Calculated properties

Compound; System; Functional; Remark; Segregation energy from a substitutional site in bulk Al (negative if bound) (most stable site) [eV]
fcc Al Σ19(331)[1-10] STGB containing a solute Cu atom; one segregated atom for every 0.87 nm² of boundary; RPBE; the same calculation in r2SCAN missed its lab check; -0.29